1. Ti2CoCu [P4mm]: r2SCAN+rVV10 density of states within about 0.2 eV of the Fermi level 0.875 states/eV per atom, mean Fermi velocity 2.327 10⁵ m/s, spin polarisation near the Fermi level -33.43 %, largest spin moment on one atom 1.462 μB
2. BiInMn2O6 [R3], Sn incorporated on the Bi sublattice, 1 out of 4: GGA-PBEsol calculated gap between filled and empty levels 0.000 eV
3. CaBiO2I [Cmcm], (110) slab, 15.7 Å thick: HSE ionization energy 6.01 eV
4. Ca2HgI4 [R-3m], neutral antisite Ca on the I sublattice (site 1 of 2), 28-atom simulation cell: r2SCAN+rVV10 (remark: doubtful: the cells may differ in a second way, such as a distortion that only some of them made, so their differences needn't come from the stated change) calculated widest gap near the Fermi level 1.312 eV
5. Y2FeC2 [C2/m], (001) slab, 11.3 Å thick: PET-OMat-S (machine-learned potential) surface energy 1.69 J/m2
6. Sc10Ga3Sb3 [P-62m], neutral Sb vacancy, 32 atoms per supercell, pure elements as reference: HSE (remark: doubtful: it includes the strain energy of another functional's geometry) formation energy 3.92 eV
7. YAg8Al4 [C2/m], Li incorporated on the Ag sublattice (12-fold site), 1 out of 16: HSE substitution energy -0.17 eV
8. IrNiO4 [P2/c], (001) surface, 10.0 Å film: HSE largest spin moment on one atom 1.601 μB